Simulation summary

O(2×2)/Ru(0001) surface with hcp-site O at 1/4 ML coverage, C atom (in CH3; bonded to 3 H, and to Ru of the surface; one of 2 alike) of reacted InMe3 (split into CH3In (on Ru) and 2 × CH3 (on Ru)), coverage 0.99 per nm² / r2SCAN ΔSCF on r2SCAN+rVV10 geometries (remark: not checked against measurements; other products may be lower) / core-level C 1s binding-energy shift (relative to C bonded to 3 H and In in gaseous InMe3, after adding the adsorbate-free surface's work function) -1.58 eV / initial-state part of the C 1s shift (relative to C bonded to 3 H and In in gaseous InMe3, after adding the adsorbate-free surface's work function) 1.06 eV / final-state (screening) part of the C 1s shift (relative to C bonded to 3 H and In in gaseous InMe3, after adding the adsorbate-free surface's work function) -2.64 eV
(101) face of alpha-cristobalite SiO2 carrying 4.9 hydroxyls per square nanometre as single silanols, C atom (in C4H8O; bonded to 3 H and C) of reacted butanal (turned into C4H9O2 (with OH from the slab, on Si)), coverage 0.61 per nm² / r2SCAN ΔSCF on r2SCAN+rVV10 geometries (remark: not checked against measurements; other products may be lower) / core-level C 1s binding-energy shift (relative to C bonded to 3 H and C in gaseous butanal) -0.66 eV / initial-state part of the C 1s shift (relative to C bonded to 3 H and C in gaseous butanal) -0.03 eV / final-state (screening) part of the C 1s shift (relative to C bonded to 3 H and C in gaseous butanal) -0.63 eV